First-principles data

formula & space group & case & functional & remark & result \\
\hline
AgPdAl2 & Fm-3m & (110) surface, 8.9 Å film & PBE & - & density of states within about 0.2 eV of the Fermi level 0.301 states/eV per atom \\
L11 NiCu & R$\bar{3}$m & (10$\bar{1}$0) surface, 5.7 Å thick film & RPBE & - & density of states within about 0.2 eV of the Fermi level 1.036 states/eV per atom; spin polarisation near the Fermi level -46.32 %; largest spin moment on one atom 0.605 μB \\
Hf1 N2 O1 Ti2 & I4mm & (110) surface, 8.6 Å thick film & LDA & - & density of states within about 0.2 eV of the Fermi level 0.496 states/eV per atom \\
AgIn & - & (100) film, about 7 Å thick (on the ordered crystal's own axes), with Bi for the outermost In & PBEsol & doubtful & density of states within about 0.2 eV of the Fermi level 0.391 states/eV per atom \\
Hf2Pd & I4/mmm & (110) surface, 4.6 Å film & PBEsol & doubtful & density of states within about 0.2 eV of the Fermi level 1.247 states/eV per atom \\
B27 FeB & - & (001) surface, 6.0 Å thick film & PBE & - & density of states within about 0.2 eV of the Fermi level 0.630 states/eV per atom; spin polarisation near the Fermi level -37.83 %; largest spin moment on one atom 2.080 μB \\
Zr3CN2 & Immm & (010) surface, 4.6 Å film & PBEsol & - & density of states within about 0.2 eV of the Fermi level 0.452 states/eV per atom \\
Sn & P6$_3$/mmc & (0001) surface, hydrogen-terminated film, 15.4 Å thick & LDA & - & density of states within about 0.2 eV of the Fermi level 0.022 states/eV per atom \\
TiTaCAl & R3m & (11-20) surface, 9.2 Å film & optB88-vdW & - & density of states within about 0.2 eV of the Fermi level 0.526 states/eV per atom \\
TiVCN & P4/mmm & (110) surface, 6.2 Å film & r²SCAN+rVV10 & - & density of states within about 0.2 eV of the Fermi level 0.645 states/eV per atom \\
Ti2CN & P-3m1 & - & LDA & - & density of states within about 0.2 eV of the Fermi level 0.437 states/eV per atom; mean Fermi velocity 3.662 10⁵ m/s \\
NbTaC & P3m1 & (11-20) surface, 6.3 Å film & LDA & - & density of states within about 0.2 eV of the Fermi level 0.951 states/eV per atom \\
α-Cr & - & (110) surface, 10.1 Å thick film & RPBE & doubtful & density of states within about 0.2 eV of the Fermi level 0.974 states/eV per atom \\
As1 Ga2 Sb1 & P4mm & 2D slab, thickness of 2 layers & PBEsol+D3 & doubtful & density of states within about 0.2 eV of the Fermi level 0.176 states/eV per atom \\
Ba1 Cd2 Sb2 & P$\bar{3}$m1 & - & PBE+D4 & doubtful & density of states within about 0.2 eV of the Fermi level 0.044 states/eV per atom \\
rocksalt LaS & - & (001) surface, 8.7 Å thick film & PBE+SOC & - & density of states within about 0.2 eV of the Fermi level 0.431 states/eV per atom \\